Simulation summary

When Zr4CN3 (space group P3m1) (spin-orbit: if heavy) is calculated with DFT-r2SCAN, the ρph(300 K) along the best-conducting direction (r2SCAN, SOC-corrected where applicable) is 32.20 uOhm cm, the ratio of worst-direction to best-direction resistivity in r2SCAN, after any SOC correction is 1.62, the Ziman resistivity ρe-ph at T = 77 K (r²SCAN plus SOC correction, if any) is 3.23 uOhm cm, the r2SCAN phonon-limited temperature coefficient of resistivity α at 300 K with any correction for spin-orbit coupling is 0.450 % per K, the r2SCAN Drude scattering time τ of electrons at 300 K, including any SOC correction is 7.8 fs and the unscreened free-carrier plasma energy (r2SCAN meta-GGA, any SOC correction included) is 3.80 eV. We ran DFT-r2SCAN on CaNbPd₆ (space group Fm3̄m) (spin-orbit: if heavy) and found that its ρph(300 K) along the best-conducting direction (r2SCAN, SOC-corrected where applicable) is 6.61 uOhm cm, its ratio of worst-direction to best-direction resistivity in r2SCAN, after any SOC correction is 1.00, its Ziman resistivity ρe-ph at T = 77 K (r²SCAN plus SOC correction, if any) is 1.09 uOhm cm, its r2SCAN phonon-limited temperature coefficient of resistivity α at 300 K with any correction for spin-orbit coupling is 0.357 % per K, its r2SCAN Drude scattering time τ of electrons at 300 K, including any SOC correction is 46.3 fs and its unscreened free-carrier plasma energy (r2SCAN meta-GGA, any SOC correction included) is 4.00 eV. When Nb₅S₄Se (space group P6̄m2) (spin-orbit: if heavy) is calculated with DFT-r2SCAN, the ρph(300 K) along the best-conducting direction (r2SCAN, SOC-corrected where applicable) is 21.62 uOhm cm, the ratio of worst-direction to best-direction resistivity in r2SCAN, after any SOC correction is 1.43, the Ziman resistivity ρe-ph at T = 77 K (r²SCAN plus SOC correction, if any) is 3.45 uOhm cm, the r2SCAN phonon-limited temperature coefficient of resistivity α at 300 K with any correction for spin-orbit coupling is 0.381 % per K, the r2SCAN Drude scattering time τ of electrons at 300 K, including any SOC correction is 6.4 fs and the unscreened free-carrier plasma energy (r2SCAN meta-GGA, any SOC correction included) is 5.32 eV. When RhYZr (space group Pnma) (spin-orbit: if heavy) is calculated with DFT-r2SCAN, the ρph(300 K) along the best-conducting direction (r2SCAN, SOC-corrected where applicable) is 56.26 uOhm cm, the ratio of worst-direction to best-direction resistivity in r2SCAN, after any SOC correction is 2.21, the Ziman resistivity ρe-ph at T = 77 K (r²SCAN plus SOC correction, if any) is 16.52 uOhm cm, the r2SCAN phonon-limited temperature coefficient of resistivity α at 300 K with any correction for spin-orbit coupling is 0.350 % per K, the r2SCAN Drude scattering time τ of electrons at 300 K, including any SOC correction is 8.6 fs and the unscreened free-carrier plasma energy (r2SCAN meta-GGA, any SOC correction included) is 2.55 eV.